[r2SCAN] In2NiSc (I4/mmm): bare conduction-electron plasma energy E_p = 4.60 eV, minimum Drude plasma frequency over polarization directions = 4.52 eV, lowest plasmon frequency = 12.73 eV, Q_LSP (−ε′/ε″) at 633 nm = 0.26, α_s (opaque sample) = 37 %, VLT (10 nm film) = 22 %
[r2SCAN] RuFeVGe (F-43m): bare conduction-electron plasma energy E_p = 2.46 eV, lowest plasmon frequency = 21.02 eV, α_s (opaque sample) = 43 %, VLT (10 nm film) = 17 %, average interband contribution to Im(ε) in the 800–2500 nm range = 40